DFT results

CoWP in Pnma, (001) surface, 6.7 Å film | revPBE (remark: doubtful: it includes the strain energy of another functional's geometry) | surface energy per unit area 2.44 J/m2
Cr3Si-type Nb3Sb, arsenic at the antimony position, 1/8 substitution | DFT (PBEsol) | density of states within about 0.4 eV of the Fermi energy 0.710 states/eV per atom